According to rev-vdW-DF2, the reaction Mo(CH2CHCH2)Cp(CO)* → MoCp(CO)* + CH2CHCH2* on Mo(321) has a r(Mo···C) of the scissile bond in the transition structure of 2.90 Å, an imaginary frequency of the transition state (magnitude, rigid slab) of 155 cm^-1, a net Bader charge on the adsorbate in the activated complex of -2.77 e and a change in forward activation energy on including zero-point energy of -0.04 eV.